First-principles data

We ran RPBE on Pd diffusing along the Σ11 (113)[1$\bar{1}$0] STGB of fcc Cu (remark: the same calculation in r2SCAN missed its lab check) and found that its solute segregation energy from the preferred site in bulk copper (negative for binding) is -0.09 eV.